First-principles data

- NbCo4Pt [F-43m]: HSE06 hybrid DFT magnetic moment 1.15 μ_B/atom
- C$_4$H$_{12}$Br$_4$FeAs [F$\bar{4}$3m, cubic], +4.5% shear strain between [001] and [110]: r²SCAN+D3(BJ) magnetic moment 0.23 μ_B/atom